Q: What does PBEsol give for a magnesium dopant on an indium site (MgIn) (next to 2 Ga and 10 In) in intermetallic In6Ga (C2/m) (on 1 of 24 sublattice sites)?
A: The lattice parameter along the a axis is 9.858 Å, the length of lattice vector b is 4.822 Å, the cell length c is 7.204 Å, the average distance from the dopant site to its 12 nearest neighbors is 3.224 Å and the change in average atomic volume is -0.913 %.

Task: estimate the r²SCAN result for Ga4P3As (R3m).
Answer: lattice parameter along the a axis 3.892 Å and cell length c 76.30 Å

Task: estimate the TM result for a tantalum dopant on a zirconium site (TaZr) (next to 3 C and 3 N) in CN2TiZr2 (P3m1) (on 1 of 8 sublattice sites) (remark: doubtful: it includes the strain energy of another functional's geometry).
Answer: energy of substitution 1.01 eV

Q: What does r²SCAN+rVV10 give for the intermetallic MnFe4Ni5 (110) surface (P4/m) (t_film = 11.7 Å) (remark: doubtful: it includes the strain energy of another functional's geometry)?
A: The surface energy σ is 2.94 J/m2.